Calculated properties

Mo3 S8 W1, 2D form, +1.5% uniaxial strain along a shortest lattice vector by HSE06@PBE -> ionisation energy 6.0 eV